Calculations on LaYNb2O8 [I-4] with r2SCAN meta-GGA (remark: doubtful: the cell and its end members may not have kept one structure) yield a ΔH_mix relative to LaNbO4 (I41/a) and YNbO4 (I41/a) of 13.64 meV atom⁻¹.